Simulation summary

We ran DD-PBE0 on HSE06 geometries on Pt on In's site in zinc-blende InP (F-43m) (charge +1, spin 1, about Cs symmetry, nucleus: Pt with 4 P at 2.32 to 2.36 Å, part of the defect and with the most spin) (remark: transition-metal guests' couplings missed their lab check; the ground state is unsure; the orbital term is left out, and may be large) and found that its anisotropic ¹⁹⁵Pt hyperfine coupling constant b (A∥ = a + 2b) is -84.5 MHz.